Computed values

compound  symmetry  functional  bulk modulus K [GPa]  measured
Mo4N3  Imm2  DFT-PBEsol  364  -
Zr4Ta2C5  R-3m  DFT (r2SCAN)  239  -
ScTi16Fe15  Fm-3m  DFT (r2SCAN)  106  -
Tm2V3Ge4  Pnma  DFT (r2SCAN)  105  -
LaCu3Se3  P-31m  DFT (r2SCAN)  67  -
TiIrCu  P63/mmc  DFT (r2SCAN)  228  -
Y15WO18(O2)7  Cm  DFT (r2SCAN)  148  -
defect chalcopyrite HgIn2Te4  I-4  DFT (r2SCAN)  25  HgIn2Te4 (defect stannite, I-42m): bulk modulus 29.9 GPa (single crystal, ultrasonic pulse superposition)
La2InGe2  P4/mbm  DFT (r2SCAN)  61  -
SnSb2Te3  P3m1  r²SCAN+rVV10  36  -
Sr2V5O9  P4/mmm  DFT (r2SCAN)  190  -
Ba3V2O7  I4/mmm  DFT (r2SCAN)  127  -
LiMg3Zn  R3m  DFT (r2SCAN)  41  -
HfTi3C4  C2/m  DFT (r2SCAN)  254  -
La2Mg2Sb3  R-3m  r²SCAN+rVV10  55  -
LaCo2Ge2  I4/mmm  DFT (r2SCAN)  105  -
Sr5Ag2  C2/c  DFT (r2SCAN)  18  -
alpha-trizinc divanadate  -  r²SCAN+D4  133  bulk modulus 120 GPa (kagome staircase, orthorhombic, XRD under pressure)
Ti3CO  C2/c  DFT (r2SCAN)  187  -
Hf2ZnAl3  P6_3/mmc  DFT (r2SCAN)  127  -
MnZr7O16  P1  DFT (r2SCAN)  214  -
BiFe7(PO4)8  P1  r²SCAN+U  8  -
Ca2CoRu3B4  C2  DFT (r2SCAN)  158  -
magnesium orthotellurate (Mg3TeO6)  R3  DFT (r2SCAN)  151  -